Calculated properties

cubic AlAs(110)/cubic Si(110) heterojunction; HSE06 (remark: this method missed its lab check); conduction band offset ΔEc (positive if lower in Si): 0.30 eV
F-43m GaSb(100) on F-43m ZnTe(100), fit 2; HSE06 (remark: this method missed its lab check); conduction band offset ΔEc (positive if lower in ZnTe): -0.88 eV [experimental value: the interface of GaSb with ZnTe: conduction band offset = 1.25 eV (ZnTe's edge is the higher, (110) face, crystalline ZnTe on GaSb(110), photoemission)]
orthorhombic ZnGeN₂(100)/hexagonal GaN(101̄0) heterojunction; r²SCAN+rVV10 with HSE06 band edges (remark: this method missed its lab check); conduction band offset ΔEc (positive if lower in GaN): -0.02 eV
zinc-blende ZnTe(110)/cubic CdSe(110) heterojunction; r²SCAN+rVV10 with HSE06 band edges (remark: this method missed its lab check); conduction band offset ΔEc (positive if lower in CdSe): 1.47 eV [experimental value: the interface of ZnTe with CdSe: conduction band offset = 1.35 eV (ZnTe's edge is the higher, film)]
cubic ZnSe(110)/tetragonal CuInS₂(110) heterojunction; HSE06 (remark: this method missed its lab check); conduction band offset ΔEc (positive if lower in CuInS₂): 0.74 eV
zinc-blende BeTe(110)/cubic ZnS(110) heterojunction; r²SCAN+rVV10 (remark: this method missed its lab check); conduction band offset ΔEc (positive if lower in ZnS): 0.88 eV
cubic InAs(110)/cubic InP(110) heterojunction; r²SCAN+rVV10 with HSE06 band edges (remark: this method missed its lab check); conduction band offset ΔEc (positive if lower in InP): -0.64 eV [experimental value: the interface of InP with InAs: conduction band offset = 0.5 eV (InP's edge is the higher)]
cubic InAs(100)/cubic CdS(100) heterojunction, fit 2; r²SCAN+rVV10 (remark: this method missed its lab check); conduction band offset ΔEc (positive if lower in CdS): -0.54 eV